Task: estimate the r²SCAN result for Sc4Pd3AuAg4 (Imm2).
Answer: density of states within about 0.4 eV of the Fermi energy 0.483 states/eV per atom, maximum zone-centre vibrational frequency of the computational cell 240.6 cm⁻¹ and excess enthalpy over a mechanical mixture of I4mm ScAuAg and I4mm ScPdAg -1.371 meV atom⁻¹